Calculated properties

Q: What does PBE+U give for Na2CoV3O8 in R3c, no. 161?
A: The formation energy per atom is -2.21 eV atom⁻¹.

Task: estimate the PW91 result for MnCoB2 in P21/m, no. 11 (remark: doubtful: it includes the strain energy of another functional's geometry).
Answer: formation energy per atom -0.39 eV atom⁻¹

Task: estimate the WC result for NaCsSe in P4/nmm, no. 129.
Answer: formation energy per atom -0.93 eV atom⁻¹

Task: estimate the PBEsol result for RhAg3Sn4 in P2/m, no. 10.
Answer: formation energy per atom -0.12 eV atom⁻¹

Q: What does PBEsol give for NaLaHf2O6 in P4/mmm, no. 123?
A: The formation energy per atom is -3.25 eV atom⁻¹.

Q: What does PBEsol give for AgSi3 in P-6m2, no. 187?
A: The formation energy per atom is 0.36 eV atom⁻¹.

Q: What does PBEsol give for Sr2ZrTiO6 in Amm2?
A: The formation energy per atom is -3.31 eV atom⁻¹.

Task: estimate the PBEsol result for Ti3Mo3Al2C4 in P3m1, no. 156 (remark: doubtful: it includes the strain energy of another functional's geometry).
Answer: formation energy per atom -0.55 eV atom⁻¹

Q: What does PBE give for La3TiO6 in Pm, no. 6?
A: The formation energy per atom is -3.27 eV atom⁻¹.

Q: What does vdW-DF-cx give for ordered Cd1.5Mg0.5SnSe3 in P4mm, no. 99 (remark: doubtful: it includes the strain energy of another functional's geometry)?
A: The formation energy per atom is -0.33 eV atom⁻¹.

Task: estimate the vdW-DF result for Co2Al in P-3m1, no. 164 (remark: doubtful: it includes the strain energy of another functional's geometry).
Answer: formation energy per atom -0.31 eV atom⁻¹

Task: estimate the PBEsol result for a free-standing 2D crystal of CaMg2Br6.
Answer: formation energy per atom -1.82 eV atom⁻¹